Simulation summary

With r²SCAN, we obtain for Hf4CN3 (R-3m, rhombohedral) a percent change in lattice parameter a per 1% change in volume of 0.33 and a per cent change in c-axis length for a unit-cell volume change of 1 per cent of 0.34. Calculations on Co13Pt3 intermetallic (P-6m2, hexagonal) with r²SCAN yield a percent change in lattice parameter a per 1% change in volume of 0.33 and a per cent change in c-axis length for a unit-cell volume change of 1 per cent of 0.33. Calculations on Pd5GaP (P4/mmm) with r²SCAN yield a percent change in lattice parameter a per 1% change in volume of 0.32 and a per cent change in c-axis length for a unit-cell volume change of 1 per cent of 0.35. With r²SCAN, we obtain for ZrCuGe2 (P4/nmm) a percent change in lattice parameter a per 1% change in volume of 0.30 and a per cent change in c-axis length for a unit-cell volume change of 1 per cent of 0.40. Calculations on V4Zn5 intermetallic (I4/mmm, tetragonal) with r²SCAN yield a percent change in lattice parameter a per 1% change in volume of 0.30 and a per cent change in c-axis length for a unit-cell volume change of 1 per cent of 0.41. Calculations on 4Hb-tantalum disulfide with r2SCAN+rVV10 yield a percent change in lattice parameter a per 1% change in volume of 0.11 and a per cent change in c-axis length for a unit-cell volume change of 1 per cent of 0.78. Calculations on the magnesium cadmium telluride MgCd3Te4 (I-42m, tetragonal) with r2SCAN+rVV10 yield a percent change in lattice parameter a per 1% change in volume of 0.34 and a per cent change in c-axis length for a unit-cell volume change of 1 per cent of 0.33. Calculations on the aluminum tungsten oxide AlWO4 (C2/m, monoclinic) with r2SCAN+U yield a percent change in lattice parameter a per 1% change in volume of 0.37, a per cent change in b-axis length for a unit-cell volume change of 1 per cent of 0.27 and a per cent change in c-axis length for a unit-cell volume change of 1 per cent of 0.36. With r²SCAN, we obtain for monoclinic zinc metasilicate pyroxene a percent change in lattice parameter a per 1% change in volume of 0.50, a per cent change in b-axis length for a unit-cell volume change of 1 per cent of 0.48 and a per cent change in c-axis length for a unit-cell volume change of 1 per cent of 0.28. With r2SCAN+rVV10, we obtain for Ag2MgSiTe4 (I-42m) a percent change in lattice parameter a per 1% change in volume of 0.31 and a per cent change in c-axis length for a unit-cell volume change of 1 per cent of 0.37. Calculations on Mn2GaAl (Pmmm) with r²SCAN yield a percent change in lattice parameter a per 1% change in volume of 0.27, a per cent change in b-axis length for a unit-cell volume change of 1 per cent of 0.46 and a per cent change in c-axis length for a unit-cell volume change of 1 per cent of 0.27. Calculations on monoclinic TiO (C2/m) with r2SCAN+U yield a percent change in lattice parameter a per 1% change in volume of 0.33, a per cent change in b-axis length for a unit-cell volume change of 1 per cent of 0.31 and a per cent change in c-axis length for a unit-cell volume change of 1 per cent of 0.38. With r²SCAN, we obtain for C16 Zr2Ni a percent change in lattice parameter a per 1% change in volume of 0.26 and a per cent change in c-axis length for a unit-cell volume change of 1 per cent of 0.48. Calculations on V(BF4)F (C2/c) with r2SCAN+U yield a percent change in lattice parameter a per 1% change in volume of 0.20, a per cent change in b-axis length for a unit-cell volume change of 1 per cent of 0.62 and a per cent change in c-axis length for a unit-cell volume change of 1 per cent of 0.28. Calculations on monazite-type bismuth phosphate (P21/c, monoclinic) with r²SCAN yield a percent change in lattice parameter a per 1% change in volume of 0.25, a per cent change in b-axis length for a unit-cell volume change of 1 per cent of 0.34 and a per cent change in c-axis length for a unit-cell volume change of 1 per cent of 0.20. With r²SCAN, we obtain for orthorhombic Ba2SiO4 (Pnma) a percent change in lattice parameter a per 1% change in volume of 0.22, a per cent change in b-axis length for a unit-cell volume change of 1 per cent of 0.36 and a per cent change in c-axis length for a unit-cell volume change of 1 per cent of 0.42.